## orthorhombic Li2VO3(OH) [Pmn2_1]
r²SCAN results
cell volume per atom: 11 Å³/atom

## joséite-B (Bi4Te2S)
r2SCAN+rVV10 results
cell volume per atom: 33 Å³/atom